Task: estimate the DFT-r2SCAN result for ZnEu$_2$Si$_3$ in P6/mmm, No. 191.
Answer: formation energy -0.61 eV atom⁻¹